Q: What does r2SCAN-D4/SMD//B3LYP-D4 give for the aqueous cleavage of the Ge-H bond of GeH(SiH3)2-H (a cluster model of SiGe) by water (3 further explicit waters, in pure water, direct path with no adduct) (remark: this method missed its lab check)?
A: The free energy of the pre-reaction complex with respect to the isolated reactants at 25 °C is 21.0 kJ mol⁻¹, the free energy barrier measured from the isolated reactants at 25 °C for forming Ge–O and breaking Ge–H with 4 H transfers is 167.7 kJ mol⁻¹ and the Gibbs free energy of the product complex relative to the separated reactants at 25 °C is 24.6 kJ mol⁻¹.

Task: estimate the r2SCAN-D4/SMD//B3LYP-D4 result for the aqueous cleavage of the Zn-O bond of Zn(OH)(H2O)2-OGa(OH)2(H2O) (a cluster model of an oxide of In, Ga, Zn or Sn, such as IGZO or ITO) by water (extra explicit H2O: 3, medium: pure water, reaction: hydrolysis) (remark: this method missed its lab check; includes the metal's uptake of water; the metal may hold too few waters; forms with a further bridge, which can be much lower, were left out).
Answer: free energy of the pre-reaction complex with respect to the isolated reactants at 25 °C -14.8 kJ mol⁻¹, Gibbs free energy of activation for Zn–O bond cleavage at 25 °C relative to the separated reactants 17.8 kJ mol⁻¹ and Gibbs free energy of the product complex relative to the separated reactants at 25 °C -0.6 kJ mol⁻¹

Q: What does ωB97M-V/SMD//B3LYP-D4 give for the wet-etch step in which aqueous OH⁻ breaks the Si-Sn bond of the SiGeSn cluster model SiH2(OH)-SnH3 (microsolvated by 3 extra waters, 1 mol/L etchant, associative route) (remark: this method missed its lab check)?
A: The free energy of the pre-reaction complex with respect to the isolated reactants at 25 °C is -15.8 kJ mol⁻¹, the ΔG at 25 °C from the separated reactants to the first transition state (Si–O bond formation with hydrogen transfer) is 37.1 kJ mol⁻¹, the Gibbs energy change from the separated reactants to the first intermediate (adduct) at 25 °C is 8.9 kJ mol⁻¹, the Gibbs free energy of TS2 (Si–Sn bond cleavage) relative to the separated reactants at 25 °C is 18.9 kJ mol⁻¹, the free energy of intermediate 2, with the bond cleaved and a new group on the centre, relative to the isolated reactants at 25 °C is -65.5 kJ mol⁻¹ and the Gibbs free energy of TS3 (H transfer) relative to the separated reactants at 25 °C is -26.4 kJ mol⁻¹.

Q: What does ωB97M-V/SMD//B3LYP-D4 give for the In(OH)2(H2O)-PH2 + Br2 reaction in water (In–P bond oxidation, cluster model of InP) (3 further explicit waters, etchant at 1 mol/L) (remark: this method missed its lab check; includes the metal's uptake of water; the metal may hold too few waters)?
A: The free energy of the pre-reaction complex with respect to the isolated reactants at 25 °C is 11.1 kJ mol⁻¹ and the Gibbs free energy of the product complex relative to the separated reactants at 25 °C is -293.1 kJ mol⁻¹.

Q: What does ωB97M-V/SMD//B3LYP-D4 give for F⁻-induced Ge–O bond scission of Ge(OH)3-OH in water (microsolvated by 3 extra waters, 1 mol/L etchant, associative route) (remark: this method missed its lab check)?
A: The free energy of the pre-reaction complex with respect to the isolated reactants at 25 °C is 16.6 kJ mol⁻¹, the Gibbs free energy of the first transition state (Ge-F bond formation) relative to the separated reactants at 25 °C is 25.2 kJ mol⁻¹, the Gibbs energy change from the separated reactants to the first intermediate (adduct) at 25 °C is 9.8 kJ mol⁻¹, the relative free energy at 25 °C of the adduct formed as the second intermediate, with the sum of the isolated reactants set to zero is 68.4 kJ mol⁻¹, the free energy of the third transition state (Ge-O bond breaking with hydrogen transfer) with respect to the isolated reactants at 25 °C is 69.5 kJ mol⁻¹ and the Gibbs free energy of the product complex relative to the separated reactants at 25 °C is 9.5 kJ mol⁻¹.

Q: What does ωB97M-V/SMD//B3LYP-D4 give for the aqueous cleavage of the B-O bond of [B(OH)3-OSiH3]⁻ (a cluster model of borosilicate glass) by H3PO4 (3 further explicit waters, etchant at 1 mol/L, dissociative path) (remark: this method missed its lab check)?
A: The free energy of the pre-reaction complex with respect to the isolated reactants at 25 °C is -12.3 kJ mol⁻¹, the Gibbs energy of the first transition state relative to the separated reactants (B-O breaks, 25 °C) is 4.9 kJ/mol, the G_INT − ΣG(isolated reactants) at 25 °C for the bond-broken intermediate with the vacated site unoccupied is -34.8 kJ mol⁻¹, the Gibbs energy of the B–O bond-forming transition state (TS2) at 25 °C measured from the reactants at infinite separation is 1.0 kJ mol⁻¹ and the Gibbs free energy of the product complex relative to the separated reactants at 25 °C is -6.9 kJ mol⁻¹.

Task: estimate the LC-ωPBE-D3(BJ)/SMD//B3LYP-D4 result for aqueous-phase Si–Ge bond scission in the SiGe cluster model SiH2(GeH3)-GeH3 by HO2⁻ without O–O cleavage in the anion (microsolvated by 3 extra waters, 1 mol/L etchant, associative route) (remark: this method missed its lab check).
Answer: free energy of the pre-reaction complex with respect to the isolated reactants at 25 °C 19.7 kJ mol⁻¹, Gibbs free energy of the first transition state (Si-O bond formation) relative to the separated reactants at 25 °C 36.1 kJ mol⁻¹, Gibbs energy change from the separated reactants to the first intermediate (adduct) at 25 °C 30.5 kJ mol⁻¹, free energy of intermediate 2, with the bond cleaved and a new group on the centre, relative to the isolated reactants at 25 °C 54.0 kJ mol⁻¹, Gibbs free energy of TS3 (H transfer) relative to the separated reactants at 25 °C 53.2 kJ mol⁻¹ and Gibbs free energy of the product complex relative to the separated reactants at 25 °C -43.0 kJ mol⁻¹

Q: What does PBE0-D3(BJ)/SMD//B3LYP-D4 give for aqueous-phase Ge–Si bond scission in the SiGe model cluster GeH2(SiH3)-SiH3 by H2O with the assistance of F⁻ (direct mechanism with no adduct intermediate, 3 additional explicit waters, etchant concentration 1 mol/L) (remark: this method missed its lab check)?
A: The free energy of the pre-reaction complex with respect to the isolated reactants at 25 °C is 20.9 kJ mol⁻¹, the free energy at 25 °C of the bond-cleaved intermediate with a new group on the centre, relative to the isolated reactants is 165.0 kJ mol⁻¹ and the Gibbs free energy of the product complex relative to the separated reactants at 25 °C is 50.8 kJ mol⁻¹.

Task: estimate the LC-ωPBE-D3(BJ)/SMD//B3LYP-D4 result for the aqueous cleavage of the Si-O bond of Si(OH)2(O⁻)-OSiH3 (a cluster model of SiO2 in an alkali) by acid hydrolysis with H3O⁺ (microsolvated by 3 extra waters, 1 mol/L etchant, associative route) (remark: this method missed its lab check).
Answer: free energy of the pre-reaction complex with respect to the isolated reactants at 25 °C -62.2 kJ mol⁻¹, Gibbs free energy of the first transition state (Si-O bond formation) relative to the separated reactants at 25 °C -16.0 kJ mol⁻¹, Gibbs energy change from the separated reactants to the first intermediate (adduct) at 25 °C -18.6 kJ mol⁻¹, relative free energy at 25 °C of the adduct formed as the second intermediate, with the sum of the isolated reactants set to zero 8.7 kJ mol⁻¹ and Gibbs free energy of the product complex relative to the separated reactants at 25 °C -47.8 kJ mol⁻¹

Q: What does ωB97M-V/C-PCM//B3LYP-D4 give for the aqueous oxidation of the Si-Ge bond of Si(GeH3)(OH)2-GeH3 (a cluster model of SiGe) by H2O2 with HF (3 further explicit waters, etchant at 1 mol/L, its parts already together, multistep oxidation) (remark: this method missed its lab check)?
A: The free energy of the pre-reaction complex with respect to the isolated reactants at 25 °C is 15.7 kJ mol⁻¹, the Gibbs free energy of the first transition state (Si-O bond formation and 3 H transfers) relative to the separated reactants at 25 °C is 82.2 kJ mol⁻¹, the Gibbs free energy of the intermediate (adduct) relative to the separated reactants at 25 °C is 47.8 kJ mol⁻¹, the relative free energy ΔG of transition state 2 (H transfer accompanying Ge–O formation and rupture of Si–Ge and O–O) at 25 °C with the separated reactants taken as zero is 85.7 kJ mol⁻¹ and the Gibbs free energy of the product complex relative to the separated reactants at 25 °C is -460.2 kJ mol⁻¹.

Q: What does ωB97M-V/SMD//B3LYP-D4 give for the aqueous cleavage of the Si-O bond of Si(OH)3-OSO2OH (a cluster model of SiO2 in sulfuric acid) by H3PO4 (microsolvated by 3 extra waters, 1 mol/L etchant, associative route) (remark: this method missed its lab check)?
A: The free energy of the pre-reaction complex with respect to the isolated reactants at 25 °C is -23.5 kJ mol⁻¹, the Gibbs free energy of the first transition state (Si-O bond formation) relative to the separated reactants at 25 °C is 13.1 kJ mol⁻¹, the Gibbs free energy of the intermediate (adduct) relative to the separated reactants at 25 °C is 12.4 kJ mol⁻¹ and the Gibbs free energy of the product complex relative to the separated reactants at 25 °C is -29.5 kJ mol⁻¹.

Q: What does ωB97M-V/SMD//B3LYP-D4 give for cleavage of the Si–C bond in Si(OSiH3)(OH)2-CH3, a molecular model of low-k organosilicate glass, by the HF2⁻ ion in water (microsolvated by 3 extra waters, 1 mol/L etchant, associative route) (remark: this method missed its lab check)?
A: The free energy of the pre-reaction complex with respect to the isolated reactants at 25 °C is 13.9 kJ mol⁻¹, the ΔG at 25 °C from the separated reactants to the first transition state (Si–F bond formation with hydrogen transfer) is 92.8 kJ mol⁻¹, the Gibbs free energy of the intermediate (adduct) relative to the separated reactants at 25 °C is 46.2 kJ mol⁻¹, the Gibbs energy at 25 °C of the second transition state, where the Si–C bond is cleaved and hydrogen is transferred, referenced to infinitely separated reactants is 153.7 kJ mol⁻¹ and the Gibbs free energy of the product complex relative to the separated reactants at 25 °C is -86.6 kJ mol⁻¹.

Q: What does r2SCAN-D4/SMD//B3LYP-D4 give for the aqueous cleavage of the In-O bond of In(OH)2(H2O)-OSi(OH)3 (a cluster model of a silicate of In) by water (extra explicit H2O: 3, medium: pure water, reaction: hydrolysis) (remark: this method missed its lab check; includes the metal's uptake of water; the metal may hold too few waters; forms with a further bridge, which can be much lower, were left out)?
A: The free energy of the pre-reaction complex with respect to the isolated reactants at 25 °C is -36.3 kJ mol⁻¹, the Gibbs free energy of activation for In–O bond cleavage at 25 °C relative to the separated reactants is -11.0 kJ mol⁻¹ and the Gibbs free energy of the product complex relative to the separated reactants at 25 °C is -26.7 kJ mol⁻¹.

Task: estimate the PBE0-D3(BJ)/SMD//B3LYP-D4 result for Si-O bond breaking by HF(aq) in SiO2 modeled as a Si(OH)2F-OSiH3 cluster (microsolvated by 3 extra waters, 1 mol/L etchant, associative route) (remark: this method missed its lab check).
Answer: free energy of the pre-reaction complex with respect to the isolated reactants at 25 °C 11.5 kJ mol⁻¹, Gibbs free energy of the first transition state (Si-F bond formation and 2 H transfers) relative to the separated reactants at 25 °C 42.5 kJ mol⁻¹, Gibbs energy change from the separated reactants to the first intermediate (adduct) at 25 °C 28.2 kJ mol⁻¹, relative free energy at 25 °C of the adduct formed as the second intermediate, with the sum of the isolated reactants set to zero 36.5 kJ mol⁻¹, free energy at 25 °C of the third activated complex (cleavage of the Si-O bond) with the separated reactants taken as zero 45.0 kJ mol⁻¹ and Gibbs free energy of the product complex relative to the separated reactants at 25 °C 12.0 kJ mol⁻¹

Task: estimate the r2SCAN-D4/SMD//B3LYP-D4 result for H3O⁺-assisted cleavage of the Si–O bond by HF in water for the Si(OSiH3)3-OH cluster model of SiO2 (3 additional explicit water molecules, 1 M preassociated etchant, associative pathway) (remark: this method missed its lab check).
Answer: free energy of the pre-reaction complex with respect to the isolated reactants at 25 °C 23.8 kJ mol⁻¹, Gibbs free energy of the first transition state (Si-F bond formation and 2 H transfers) relative to the separated reactants at 25 °C 67.5 kJ mol⁻¹, Gibbs energy change from the separated reactants to the first intermediate (adduct) at 25 °C 48.3 kJ mol⁻¹, relative free energy at 25 °C of the adduct formed as the second intermediate, with the sum of the isolated reactants set to zero 37.0 kJ mol⁻¹, free energy at 25 °C of the third activated complex (cleavage of the Si-O bond) with the separated reactants taken as zero 46.7 kJ mol⁻¹ and Gibbs free energy of the product complex relative to the separated reactants at 25 °C 9.4 kJ mol⁻¹

Q: What does ωB97M-V/C-PCM//B3LYP-D4 give for Si-Si bond cleavage in SiH2(OH)-SiH(SiH3)2 (a cluster model of silicon) by HF2⁻ in aqueous solution (microsolvated by 3 extra waters, 1 mol/L etchant, associative route) (remark: this method missed its lab check)?
A: The free energy of the pre-reaction complex with respect to the isolated reactants at 25 °C is 24.2 kJ mol⁻¹, the Gibbs free energy of the first transition state (Si-F bond formation) relative to the separated reactants at 25 °C is 54.2 kJ mol⁻¹, the Gibbs energy change from the separated reactants to the first intermediate (adduct) at 25 °C is 27.4 kJ mol⁻¹, the G(TS2) − G(separated reactants) for the Si–Si bond-breaking step at 25 °C is 38.3 kJ mol⁻¹, the free energy of intermediate 2, with the bond cleaved and a new group on the centre, relative to the isolated reactants at 25 °C is 33.5 kJ mol⁻¹ and the Gibbs free energy of TS3 (H transfer) relative to the separated reactants at 25 °C is 34.1 kJ mol⁻¹.

Task: estimate the ωB97M-V/SMD//B3LYP-D4 result for the Sn(OH)3-OSi(OH)3 + HF2⁻ reaction in water (Sn–O bond breaking, Sn silicate cluster model) (3 additional explicit water molecules, 1 M etchant, pathway in which the metal first binds the incoming group) (remark: this method missed its lab check; includes the metal's uptake of water; the metal may hold too few waters; forms with a further bridge, which can be much lower, were left out).
Answer: free energy of the pre-reaction complex with respect to the isolated reactants at 25 °C -50.5 kJ mol⁻¹, Gibbs free energy of the first transition state (Sn-F bond formation) relative to the separated reactants at 25 °C -14.9 kJ mol⁻¹, ΔG for forming the first intermediate, with the bond unbroken and a new non-water ligand on the metal, from the separate reactants at 25 °C -81.5 kJ mol⁻¹, Gibbs energy of the Sn–F bond-forming transition state (TS2) at 25 °C measured from the reactants at infinite separation -33.2 kJ mol⁻¹, free energy of intermediate 2, with the bond unbroken and a new non-aqua ligand on the metal centre, relative to the isolated reactants at 25 °C -100.7 kJ mol⁻¹ and free energy at 25 °C of the third activated complex (2 hydrogen transfers) with the separated reactants taken as zero -70.3 kJ mol⁻¹

Q: What does ωB97M-V/SMD//B3LYP-D4 give for Ge-H oxidation of GeH(GeH3)2-H (Ge cluster model) by CH3COOOH(aq) (microsolvated by 3 additional waters, 1 mol/L etchant, concerted oxidation) (remark: this method missed its lab check)?
A: The free energy of the pre-reaction complex with respect to the isolated reactants at 25 °C is 19.5 kJ mol⁻¹ and the Gibbs free energy of the product complex relative to the separated reactants at 25 °C is -339.3 kJ mol⁻¹.

Task: estimate the r2SCAN-D4/SMD//B3LYP-D4 result for the hydrolysis of the Si–Br bond in SiH2(SiH3)–Br (a cluster model of halogen-etched silicon) in aqueous solution (associative route in pure H₂O, 3 explicit waters in addition to the reactants) (remark: this method missed its lab check).
Answer: free energy of the pre-reaction complex with respect to the isolated reactants at 25 °C 23.2 kJ mol⁻¹, Gibbs free energy of the intermediate (adduct) relative to the separated reactants at 25 °C 7.5 kJ mol⁻¹ and Gibbs free energy of the product complex relative to the separated reactants at 25 °C -20.1 kJ mol⁻¹

Task: estimate the LC-ωPBE-D3(BJ)/SMD//B3LYP-D4 result for the wet-etch step in which aqueous OH⁻ breaks the Ge-Si bond of the SiGe cluster model Ge(SiH3)F2-SiH3 (microsolvated by 3 extra waters, 1 mol/L etchant, associative route) (remark: this method missed its lab check).
Answer: free energy of the pre-reaction complex with respect to the isolated reactants at 25 °C 26.3 kJ mol⁻¹, Gibbs free energy of the intermediate (adduct) relative to the separated reactants at 25 °C -38.8 kJ mol⁻¹, ΔG‡ of the second TS (Ge–Si scission with H transfer, 25 °C) measured from the separated reactants 86.6 kJ mol⁻¹ and Gibbs free energy of the product complex relative to the separated reactants at 25 °C -71.7 kJ mol⁻¹

Q: What does ωB97M-V/SMD//B3LYP-D4 give for the aqueous cleavage of the Sn-O bond of Sn(OH)3-OIn(OH)2(H2O) (a cluster model of an oxide of In, Ga, Zn or Sn, such as IGZO or ITO) by OH⁻ (3 extra explicit H2O, [etchant] = 1 M, hydrolysis pathway) (remark: this method missed its lab check; includes the metal's uptake of water; the metal may hold too few waters; forms with a further bridge, which can be much lower, were left out)?
A: The free energy of the pre-reaction complex with respect to the isolated reactants at 25 °C is -124.7 kJ mol⁻¹, the Gibbs free energy of activation for Sn–O bond cleavage at 25 °C relative to the separated reactants is -84.8 kJ mol⁻¹ and the Gibbs free energy of the product complex relative to the separated reactants at 25 °C is -84.9 kJ mol⁻¹.

Q: What does ωB97M-V/C-PCM//B3LYP-D4 give for the aqueous cleavage of the Si-N bond of SiH2(NH2)-NHSiH3 (a cluster model of hydrogen-rich nitride or polysilazane) by HF2⁻ (3 further explicit waters, etchant at 1 mol/L, associative path) (remark: this method missed its lab check)?
A: The free energy of the pre-reaction complex with respect to the isolated reactants at 25 °C is 39.7 kJ mol⁻¹, the Gibbs free energy of the first transition state (Si-F bond formation) relative to the separated reactants at 25 °C is 51.1 kJ mol⁻¹, the Gibbs energy change from the separated reactants to the first intermediate (adduct) at 25 °C is -25.7 kJ mol⁻¹, the Gibbs energy of the Si–F bond-forming transition state (TS2) at 25 °C measured from the reactants at infinite separation is 14.5 kJ mol⁻¹, the relative free energy at 25 °C of the adduct formed as the second intermediate, with the sum of the isolated reactants set to zero is -7.8 kJ mol⁻¹ and the Gibbs free energy of TS3 (H transfer) relative to the separated reactants at 25 °C is 11.8 kJ mol⁻¹.

Q: What does r2SCAN-D4/SMD//B3LYP-D4 give for the wet-etch step in which aqueous OH⁻ breaks the Si-O bond of the SiO2 cluster model Si(OH)2F-OSiH3 (1 further explicit water, etchant at 1 mol/L, associative path) (remark: this method missed its lab check; with so few waters the separated reactants lie too high, so the etchant seems too reactive)?
A: The free energy of the pre-reaction complex with respect to the isolated reactants at 25 °C is -48.1 kJ mol⁻¹, the ΔG at 25 °C from the separated reactants to the first transition state (Si–O bond formation with hydrogen transfer) is -0.4 kJ mol⁻¹, the Gibbs free energy of the intermediate (adduct) relative to the separated reactants at 25 °C is -54.4 kJ mol⁻¹, the Gibbs free energy of TS2 (Si–O bond cleavage) relative to the separated reactants at 25 °C is -24.7 kJ mol⁻¹ and the Gibbs free energy of the product complex relative to the separated reactants at 25 °C is -52.0 kJ mol⁻¹.

Q: What does r2SCAN-D4/SMD//B3LYP-D4 give for Hf-O bond breaking by acid hydrolysis (H3O⁺, aqueous) in the Hf(OH)3-OHf(OH)3 cluster model of HfO2 (no further explicit waters, etchant at 1 mol/L, hydrolysis) (remark: this method missed its lab check; includes the metal's uptake of water; the metal may hold too few waters; with so few waters the separated reactants lie too high, so the etchant seems too reactive; forms with a further bridge, which can be much lower, were left out)?
A: The free energy of the pre-reaction complex with respect to the isolated reactants at 25 °C is -91.9 kJ mol⁻¹, the Gibbs free energy of activation for Hf–O bond cleavage at 25 °C relative to the separated reactants is -29.0 kJ mol⁻¹ and the Gibbs free energy of the product complex relative to the separated reactants at 25 °C is -34.2 kJ mol⁻¹.

Task: estimate the LC-ωPBE-D3(BJ)/SMD//B3LYP-D4 result for the aqueous cleavage of the Si-C bond of Si(OSiH3)3-CH3 (a cluster model of a low-k organosilicate) by water (3 further explicit waters, in pure water, associative path) (remark: this method missed its lab check).
Answer: free energy of the pre-reaction complex with respect to the isolated reactants at 25 °C 28.9 kJ mol⁻¹, Gibbs free energy of the first transition state (Si-O bond formation and 2 H transfers) relative to the separated reactants at 25 °C 114.4 kJ mol⁻¹, Gibbs energy at 25 °C of the second transition state, where the Si–C bond is cleaved and hydrogen is transferred, referenced to infinitely separated reactants 205.0 kJ mol⁻¹ and Gibbs free energy of the product complex relative to the separated reactants at 25 °C -64.4 kJ mol⁻¹

Q: What does DLPNO-CCSD(T)/CBS//B3LYP-D4 plus ωB97M-V/SMD solvation give for Si cluster model SiH2(SiH3)-H undergoing Si-H oxidation by H2O2 in water (microsolvated by 3 additional waters, 1 mol/L etchant, concerted oxidation) (remark: this method missed its lab check)?
A: The free energy of the pre-reaction complex with respect to the isolated reactants at 25 °C is 31.5 kJ mol⁻¹, the ΔG‡ relative to separated reactants (Si-O and H-O forming, Si-H and O-O breaking, 25 °C) is 148.1 kJ mol⁻¹ and the Gibbs free energy of the product complex relative to the separated reactants at 25 °C is -396.9 kJ mol⁻¹.

Q: What does ωB97M-V/SMD//B3LYP-D4 give for the aqueous cleavage of the Si-O bond of Si(OH)2F-OSi(OH)3 (a cluster model of SiO2) by HCl (3 further explicit waters, etchant at 1 mol/L, its parts already together, associative path) (remark: this method missed its lab check)?
A: The free energy of the pre-reaction complex with respect to the isolated reactants at 25 °C is 0.4 kJ mol⁻¹, the Gibbs free energy of the intermediate (adduct) relative to the separated reactants at 25 °C is 71.7 kJ mol⁻¹, the Gibbs free energy of TS2 (Si–O bond cleavage) relative to the separated reactants at 25 °C is 80.3 kJ mol⁻¹ and the Gibbs free energy of the product complex relative to the separated reactants at 25 °C is 60.0 kJ mol⁻¹.

Q: What does ωB97M-V/SMD//B3LYP-D4 give for the aqueous cleavage of the Si-Si bond of SiH3-SiH3 (a cluster model of silicon) by HCl (3 further explicit waters, etchant at 1 mol/L, its parts already together, direct path with no adduct) (remark: this method missed its lab check)?
A: The free energy of the pre-reaction complex with respect to the isolated reactants at 25 °C is 27.9 kJ mol⁻¹ and the Gibbs energy of the transition state relative to the separated reactants (Si-Cl forms, Si-Si breaks and H transfer, 25 °C) is 131.4 kJ/mol.

Q: What does LC-ωPBE-D3(BJ)/SMD//B3LYP-D4 give for Si-O bond breaking by H2SO4(aq) in SiO2 modeled as a Si(OH)2F-OSi(OH)3 cluster (3 additional explicit water molecules, 1 M preassociated etchant, associative pathway) (remark: this method missed its lab check)?
A: The free energy of the pre-reaction complex with respect to the isolated reactants at 25 °C is 8.6 kJ mol⁻¹, the Gibbs energy change from the separated reactants to the first intermediate (adduct) at 25 °C is 46.9 kJ mol⁻¹, the Gibbs free energy change from the isolated reactants to the second transition state (hydrogen transfer) at 25 °C is 70.9 kJ mol⁻¹, the relative free energy at 25 °C of the adduct formed as the second intermediate, with the sum of the isolated reactants set to zero is 70.5 kJ mol⁻¹, the free energy at 25 °C of the third activated complex (cleavage of the Si-O bond) with the separated reactants taken as zero is 73.3 kJ mol⁻¹ and the Gibbs free energy of the product complex relative to the separated reactants at 25 °C is 44.1 kJ mol⁻¹.

Q: What does ωB97M-V/C-PCM//B3LYP-D4 give for the cleavage by aqueous HF of the Sn–N bond in a Sn(OH)3-NHSn(OH)3 cluster modeling the oxidized surface of tin nitride (3 additional explicit water molecules, 1 M etchant, pathway in which the metal first binds the incoming group) (remark: this method missed its lab check; includes the metal's uptake of water; the metal may hold too few waters; forms with a further bridge, which can be much lower, were left out)?
A: The free energy of the pre-reaction complex with respect to the isolated reactants at 25 °C is -86.3 kJ mol⁻¹, the ΔG_TS1 vs. isolated reactants (Sn-F forms, Sn-O breaks, H transfer, 25 °C) is -74.4 kJ mol⁻¹, the G_rel of the intermediate after coordination of a new non-water ligand to the metal and before bond cleavage (25 °C, reference: separated reactants) is -122.5 kJ mol⁻¹, the Gibbs free energy of TS2 (Sn–N bond cleavage) relative to the separated reactants at 25 °C is -68.8 kJ mol⁻¹ and the Gibbs free energy of the product complex relative to the separated reactants at 25 °C is -121.3 kJ mol⁻¹.

Task: estimate the ωB97M-V/SMD//B3LYP-D4 result for bond-breaking attack by aqueous F⁻, with NH4⁺ present, on the Si–O bond of the low-k SiOCH model cluster Si(CH3)(OH)2–OSiH3 (3 additional explicit water molecules, 1 M preassociated etchant, associative pathway) (remark: this method missed its lab check).
Answer: free energy of the pre-reaction complex with respect to the isolated reactants at 25 °C 13.1 kJ mol⁻¹, Gibbs free energy of the first transition state (Si-F bond formation) relative to the separated reactants at 25 °C 51.1 kJ mol⁻¹, Gibbs free energy of the intermediate (adduct) relative to the separated reactants at 25 °C 36.9 kJ mol⁻¹, Gibbs free energy of TS2 (Si–O bond cleavage) relative to the separated reactants at 25 °C 64.4 kJ mol⁻¹ and Gibbs free energy of the product complex relative to the separated reactants at 25 °C 30.4 kJ mol⁻¹

Task: estimate the LC-ωPBE-D3(BJ)/SMD//B3LYP-D4 result for the aqueous cleavage of the Si-F bond of SiH(SiH3)2-F (a cluster model of silicon after a halogen's etch) by OH⁻ (3 further explicit waters, etchant at 1 mol/L, associative path) (remark: this method missed its lab check).
Answer: free energy of the pre-reaction complex with respect to the isolated reactants at 25 °C 37.8 kJ mol⁻¹, Gibbs free energy of the intermediate (adduct) relative to the separated reactants at 25 °C -14.6 kJ mol⁻¹, Gibbs free energy of TS2 (Si–F bond cleavage) relative to the separated reactants at 25 °C -5.4 kJ mol⁻¹ and Gibbs free energy of the product complex relative to the separated reactants at 25 °C -32.7 kJ mol⁻¹